DFT results

Compound & Symmetry & Case & Method & Semilocal ionisation energy [eV] & Semilocal electron affinity [eV] \\
\hline
silver thiogallate (AgGaS$_{2}$) & Pna2$_{1}$ & (010) slab & r²SCAN+rVV10 & 6.13 & 4.36 \\